{"compound": "amorphous InGaZnO_x (In/Ga/Zn molar ratio 4/2/3)", "system": "O atom (bonded to 3 In; 3.61 Å from the defect) at interstitial H (charge -1; as H on metal; nearest metals Zn at 1.7 Å, In at 2.0 Å, Ga at 2.5 Å, Zn at 3.0 Å and In at 3.1 Å)", "method": "LAK on r²SCAN geometries", "remark": "such values missed their lab check; a learned potential made the glass; usually not the lowest form at this charge; includes a lasting rearrangement of the glass", "quadrupole coupling C_Q of ¹⁷O [MHz]": 5.70}